crystal & space group & functional & result \\
\hline
ScAlO$_3$ & #161 & GGA-PBEsol & polarization-averaged long-wavelength refractive index 2.057; refractive index difference n$_e$ − n$_o$ -0.063 \\
Ti$_2$TaGe$_6$ & #21 & r2SCAN meta-GGA & mean density of states in a window of roughly ±0.2 eV centred on E$_F$ 0.319 states/eV per atom \\